Computed values

Crystal	Case	Method	Remark	Total adsorption energy of the two co-adsorbed reactants (negative for exothermic adsorption) [eV]
a-SiO$_{2}$ with 4.1 F atoms/nm²	etch step (*O)2SiF2 + HF(g) + NH3(g) → (*O)SiF3 + *OH + NH3(g) (HF breaking the Si-O back bond, with NH3 as the proton's relay), 1.45 nm² slab cell, reaction at the Si with starting bonds of 1.56 and 1.58 Å to F and 1.60 and 1.61 Å to O, of which the 1.61 Å one is cleaved	HSE06-D3(BJ)//r2SCAN+rVV10 with a ωB97M-V cluster correction	not checked against measurements; a lower adsorbed state, with the proton already passed, may exist; one patch of a glass that a learned potential made; one site of one small amorphous model; the surface is metastable, as it has a lower form	-1.12